compound, symmetry, functional, result
Sc2B, Fd-3m, AM05, D(E) averaged from about 0.4 eV below to about 0.4 eV above E_F 1.333 states/eV per atom
BiY2O2, No. 139, GGA-PBEsol, formation energy per atom -2.80 eV per atom